Q: What does DFT-r2SCAN give for tetragonal Fe2B (space group I4/mcm)?
A: The g(E$_{F}$) is 0.50 per eV per atom.

Task: estimate the DFT-r2SCAN result for Cd$_{4}$Ag$_{3}$ (space group Immm).
Answer: g(E$_{F}$) 0.24 per eV per atom

Task: estimate the DFT-r2SCAN result for La2Rh3PdAs4 (space group P-4m2).
Answer: g(E$_{F}$) 0.55 per eV per atom

Task: estimate the DFT-r2SCAN result for AgAl2 (space group Pmmn).
Answer: g(E$_{F}$) 0.29 per eV per atom

Q: What does DFT-r2SCAN give for Rh$_{5}$Ti$_{4}$Y (space group P4/mmm)?
A: The g(E$_{F}$) is 0.79 per eV per atom.

Q: What does DFT-r2SCAN give for Sn$_{2}$AgCa (space group Cmcm)?
A: The g(E$_{F}$) is 0.36 per eV per atom.

Q: What does DFT-r2SCAN give for InAgLa$_{2}$ (space group Fm$\bar{3}$m)?
A: The g(E$_{F}$) is 0.83 per eV per atom.

Q: What does DFT-r2SCAN give for GaIn$_{2}$CoLa$_{6}$ (space group R$\bar{3}$)?
A: The g(E$_{F}$) is 0.69 per eV per atom.